DFT results

r²SCAN run on In3DyO6 (space group I2_12_12_1, No. 24) finished: calculated density = 7.39 g/cc, E_hull (compound itself excluded from the hull) = 27 meV/atom
r²SCAN run on BiAg24Pd11 (space group Cm, No. 8), dilute limit of Bi doping (remark: with the Bi on Ag) finished: dopant solution energy = 0.17 eV, dopant solution enthalpy ΔH_sol at the solid solubility limit = 0.98 eV, change in supercell volume induced by a single dopant atom = 9.8 Å³, solute-vacancy binding energy = 0.66 eV
GGA-PBEsol run on Al14Zr4Ba4Te (space group P2/m, No. 10) finished: average volume per atom = 26.6 Å³ per atom
r²SCAN run on Mo3Ta4C8 (space group I4/mmm, No. 139) finished: net spin moment = 0.00 μB per atom